First-principles data

According to TASK on r2SCAN geometries, hexagonal ZnO (P63mc) in which S substitutes for 1.39% of the O (dopant concentration 5.9×10²⁰ cm⁻³) (regularly spaced neutral dopants, constrained to the pristine r2SCAN cell, no SO coupling) (remark: not checked against measurements) has a folding-corrected conduction band slope dE/dk relative to the undoped band's, at the energy one electron per dopant would fill up to of 1, an unfolded conduction band (CB) weight at the Fermi level for an electron density equal to the dopant density of 98 %, a relative S weight in conduction-band states at the one-electron-per-dopant filling level of 0.8 % and a contribution of the replaced host atom to the conduction band before doping, at the Fermi level for one electron per dopant of 0.7 %.
According to RPBE on r2SCAN+rVV10 geometries, a shorted metal-ferroelectric-metal structure of Pca2_1 ZrO<sub>2</sub>(001) with Mo(110) as top and bottom electrodes (8 cation planes thick, bcc Mo strained to fit the film, abrupt single-domain model, polarization counted from cubic fluorite, with 1 O removed for each outermost cation at its top interface) (remark: not checked against measurements; an energy is sensitive to the k-mesh) has an areal energy difference ΔE/A (polarised up minus polarised down) of 0.27 J m-2.
According to harmonic transition-state theory on RPBE//rev-vdW-DF2, the reaction Ni(CH2CHCH2)(Cp)* → Ni(Cp)* + CH2CHCH2* on Ni/Si-terminated NiSi(010) (axes b < a < c) has a log10 of the rate constant of the forward reaction in s⁻¹ at 200 °C of 12.3, a log10 of the rate constant of the forward reaction in s⁻¹ at 300 °C of 12.3, a log10 of the rate constant of the forward reaction in s⁻¹ at 400 °C of 12.4, a log10 of the backward rate constant in site⁻¹ s⁻¹ at 300 °C and unit coverages of -1.8 and a log10 of the reactive sticking coefficient at 300 °C of -1.6.
According to r2SCAN meta-GGA, an In atom (bonded to 5 O; 2.83 Å from the defect) at an O vacancy holding one H (charge -1; as H on metal; the missing O was bonded to 2 In and 2 Zn; nearest metals In at 1.7 Å, In at 2.0 Å, Zn at 2.3 Å, Zn at 2.9 Å and Ga at 3.6 Å) in amorphous 5:1:3 indium-gallium-zinc oxide (remark: such values missed their lab check, which had only other elements; a learned potential made the glass; it may ionize in a larger cell; metals trap two of the electrons, and in HSE06 such forms are almost never as stable as charge +1) has a ¹¹⁵In NMR quadrupolar coupling parameter C_Q of 252 MHz and an asymmetry η<sub>Q</sub> of the quadrupole coupling tensor of 0.48.
According to rev-vdW-DF2, an adatom of Sc on free-standing monolayer 2H-MoTe2 (remark: such values missed their lab check) has an ε(2+/+) − E<sub>v</sub> of -0.13 eV, an E<sub>c</sub> − ε(2+/+) of 1.24 eV and a (+2/+1) transition level referenced to vacuum of -5.21 eV.
At the r2SCAN meta-GGA level, an aluminum–arsenic defect pair (Al<sub>Si</sub>–As<sub>Si</sub>) in alpha-quartz silica (net magnetization 0 μB (q = 0), 1 μB (q = -1)) (remark: one charge is never the lowest (negative U); such energies were too low in their lab check) shows a vertical excitation energy from the defect level to the CBM, initial charge state -1 of 4.70 eV and a vertical photoluminescence energy for hole capture at charge -1 of 1.91 eV.
According to TASK, a silicon vacancy near the interface between SiO<sub>2</sub> and Si<sub>0.5</sub>Ge<sub>0.5</sub>(001) strained to the Si lattice (4.9 Å into Si<sub>0.5</sub>Ge<sub>0.5</sub> from interface 1, local environment 2 Ge + 2 Si) (remark: one site in one model; shallow levels aren't counted; a nearby site is lower; a lower state of another sort isn't counted; a broken-symmetry spin state) has a stable charge state q at E<sub>F</sub> = E<sub>V</sub> (Si<sub>0.5</sub>Ge<sub>0.5</sub>) of 0.00 e and a charge state with the lowest formation energy for E<sub>F</sub> at the CBM of Si<sub>0.5</sub>Ge<sub>0.5</sub> of -2 e.
At the r2SCAN+rVV10//rev-vdW-DF2 level, CO-precovered Ir(111) (3.9 CO per nm²) with adsorbed OH (1.03 nm² surface supercell) (remark: the same calculation in rev-vdW-DF2 missed its lab check on clean surfaces) shows a reaction energy of formation from gaseous H<sub>2</sub>O and gaseous H<sub>2</sub> of 0.13 eV and a ΔE<sub>ads</sub> relative to the clean surface (positive = weaker adsorption) of 0.04 eV.
According to ωB97X-D3(BJ), the vapor-phase protolysis RuOF<sub>4</sub> + CH<sub>3</sub>CH(CH<sub>3</sub>)OH -> RuO(CH<sub>3</sub>CH(CH<sub>3</sub>)O)F<sub>3</sub> + HF has a bond length r(Ru–F) (reactant 1, reacting bond) of 1.83 Å, a MBO(Ru–F) for the reacting bond in the first reactant of 0.83, a first reactant's Hirshfeld charge on ruthenium of 1.00 e, a length of the reacting H–O bond in the second reactant of 0.96 Å and a MBO of the reacting H–O bond in reactant 2 of 0.98.
At the collision-limit rate theory on ωB97M-V//ωB97X-D3(BJ) level, the gas-phase ligand exchange ScCp2Cl + Al(CH3)3 → Sc(CH3)CpCl + Al(CH3)2Cp (remark: not checked against measurements; no saddle was found, and the real rate may be far lower) shows a log10 P<sub>rxn</sub> per collision (upper limit, 100 °C, high-P limit) of -19.1, a log10 P<sub>rxn</sub> per collision (upper limit, 200 °C, high-P limit) of -14.9, a log10 P<sub>rxn</sub> per collision (upper limit, 300 °C, high-P limit) of -12.1 and a log10 P<sub>rxn</sub> per collision (upper limit, 400 °C, high-P limit) of -10.2.
At the RPBE//rev-vdW-DF2 level, the elementary step NH<sub>3</sub>* → NH<sub>2</sub>* + H* on the Rh(111) surface precovered by 2.5 Me-amd nm⁻² (1.57 nm² cell, Me-amd: N,N'-dimethylacetamidinate) shows a forward activation barrier from the adsorbed reactant of 1.24 eV, a transition-state energy relative to the separately adsorbed products of 1.21 eV and an E<sub>TS</sub> − E(gas-phase reactant) of 1.19 eV.
According to r2SCAN meta-GGA, a ruthenium-on-gallium substitution (Ru<sub>Ga</sub>) in gallium arsenide (ground-state structure at each charge state q) has a relaxation volume at charge +1, Fermi level at the top of the valence band of -2.4 Å3, a relaxation volume of the defect with charge +1, electron chemical potential at the CBM of 15.4 Å3, a biaxial strain coefficient of the formation energy ((001) plane, tensile strain positive) in charge state +1, Fermi energy at the valence-band maximum of 12 meV/% and a formation energy change per unit tensile strain under [110] uniaxial stress, q = +1, E<sub>F</sub> at the valence band maximum of 6 meV/%.
At the RPBE//r2SCAN+rVV10 level, the reaction N-H* + Ge(NMe2)4 → N-Ge(NMe2)3* + HNMe2 (first ligand exchange) on β-Si3N4(0001) with 6.0 NH2 and 6.0 NH per nm² (1.50 nm² cell) (remark: not checked against measurements) shows an energy of adsorption of the unreacted species (exothermic taken as negative) of 0.40 eV, a final-state energy with the by-product desorbed, referenced to the isolated reactants of 0.91 eV, a reaction energy from separated reactants to separated products at the most favorable site found of 0.63 eV, a net energy change for adsorption plus surface reaction, starting from separated reactants and excluding product desorption of 1.07 eV and a gaseous product desorption energy of -0.16 eV.
According to r2SCAN meta-GGA, an O atom (bonded to 1 In, 2 Ga and 1 Zn; 3.93 Å from the defect) at interstitial H (charge +1; as a hydroxyl; nearest metals Ga at 2.4 Å, Ga at 2.5 Å, Zn at 2.9 Å, In at 3.1 Å and Ga at 3.2 Å) in amorphous 1:2:1 indium-gallium-zinc oxide (remark: such values missed their lab check; a learned potential made the glass) has a ¹⁷O quadrupolar coupling constant C_Q of -2.11 MHz and an asymmetry η<sub>Q</sub> of the quadrupole coupling tensor of 0.43.
According to TASK on r2SCAN+rVV10 geometries, hexagonal 2H-WS<sub>2</sub> (P63/mmc) with W sites 4.17% occupied by Sn (7.7×10²⁰ dopants/cm³) (bulk layered compound, periodic impurities in the neutral charge state, lattice vectors from r2SCAN+rVV10 before doping, SOC off) (remark: not checked against measurements; its carriers are neither clearly free nor bound; the valence band edge is ill-defined) has a doping-induced shift of the lowest sublevel of the split valence band edge of -0.569 eV, a weight of the lowest split VBM level in the spectral function of 10 %, a doping shift ΔE<sub>v</sub> of the second-lowest-energy component of the split VB edge of -0.039 eV and a spectral weight (SW) of the second lowest of the levels split from the top of the valence band of 80 %.
At the r2SCAN meta-GGA level, an O atom (bonded to 3 In and 1 Zn; 3.31 Å from the defect) at an O vacancy with one H 3.7 Å away (charge -1; as H on metal; the missing O was bonded to 1 In and 2 Zn; the metals nearest to the vacant site are Zn at 1.7 Å, In at 1.8 Å, Zn at 1.8 Å, Zn at 3.0 Å and In at 3.4 Å) in amorphous indium-zinc oxide (2:1 In:Zn) (remark: not checked against measurements; a learned potential made the glass; it may ionize in a larger cell; metals trap two of the electrons, and in HSE06 such forms are almost never as stable as charge +1; without the cell's charged background, about 0.2 eV higher per unit of positive charge; with the core hole its sign may differ) shows an initial-state O 1s core-level binding energy shift relative to the O average in the defect-free film of -0.18 eV and an O 1s BE shift (initial state only, same atom, defective minus pristine) of -0.06 eV.